Calculated properties

tetragonal Y2CuZnAs2O2 in P-4m2, neutral Zn vacancy, 32 atoms/cell by r²SCAN-L => N(E) within ~0.4 eV of EF 0.312 states/eV per atom
orthorhombic NbMo3 in Immm by OFR2 => N(E) within ~0.4 eV of EF 0.523 states/eV per atom
rhombohedral Zr3NbC2N2 in R-3m, neutral antisite Zr on the Nb sublattice, 32 atoms/cell by vdW-DF2 => N(E) within ~0.4 eV of EF 0.319 states/eV per atom
orthorhombic HfCuGaAl in Pmmm, neutral antisite Cu on the Al sublattice, 32 atoms/cell by HSEsol => N(E) within ~0.4 eV of EF 0.289 states/eV per atom
tetragonal MnAu4Al2 in I4/mmm, neutral interstitial Mn, 28 atoms/cell by N12 => N(E) within ~0.4 eV of EF 0.503 states/eV per atom, near-EF spin polarization -7.80 %, net spin magnetic moment per cell 3.762 μ_B, max. atomic spin moment ms 3.697 μ_B
CoNi3Cu3 in R3m by DFT (PBEsol) => N(E) within ~0.4 eV of EF 0.980 states/eV per atom, near-EF spin polarization -54.21 %, max. atomic spin moment ms 1.637 μ_B
tetragonal Ca2RuIr3Si4 in P-4m2, neutral Ru vacancy, 40 atoms/cell by r²SCAN+SOC => N(E) within ~0.4 eV of EF 0.430 states/eV per atom
tetragonal La5GeSe4 in I4/m, neutral interstitial Se, 30 atoms/cell by DFT (PBEsol) => N(E) within ~0.4 eV of EF 0.455 states/eV per atom